compound & space group & case & functional & remark & mean electron mass [m_e] & measured \\
\hline
Ge4S2SeTe & Pm & +2% biaxial strain in the (001) plane & rev-vdW-DF2 & - & 0.26 & - \\
HfSiN$_{2}$O & Cc, No. 9 & - & DFT (LDA) & - & 0.54 & - \\
MgCdZn$_{4}$O$_{6}$ & P2/m, No. 10 & under biaxial strain of +0.8% in the (001) plane & DFT (r2SCAN) & - & 0.21 & - \\
SnPt2S2Te3Se & - & sheet, +2.4% uniaxial strain along a shortest lattice vector, other dimensions held & vdW-DF-cx & doubtful & 4.04 & - \\
Sc$_{2}$Te$_{2}$ClI & P3m1, No. 156 & - & GLLB-SC & - & 0.73 & - \\
ZrGeO4 & P-4m2 & - & DFT-PBEsol & - & 0.26 & - \\
K4SrSe2F2 & P4/mmm & - & PBE+D3(BJ) & - & 0.44 & - \\
Sb4AlP5 & R3m & - & DFT (r2SCAN) & doubtful: the gap is so narrow that the bands may be inverted & 0.44 & - \\
Cs$_{4}$Pb$_{3}$GeBr$_{12}$ & Im-3m, No. 229 & - & LAK & - & 0.24 & - \\
Al$_{5}$InAs$_{6}$ & P31m, No. 157 & - & RPBE & - & 0.09 & - \\
Mg$_{2}$CdZn$_{2}$O$_{5}$ & R3m, No. 160 & [0001] axis strained uniaxially by +3% & mBJ & - & 0.54 & - \\
B2 rubidium chloride & - & - & DFT-PBE & - & 0.37 & RbCl (Fm-3m): electron mass = 1 m_e (polaron mass, low magnetic field, approximate, cyclotron resonance) \\